DFT-r2SCAN run on Pd2AgCd (space group I4/mmm) finished: enthalpy of formation = -0.30 eV/atom
DFT-r2SCAN run on Si4 Th3 (space group P-4m2) finished: enthalpy of formation = -0.66 eV/atom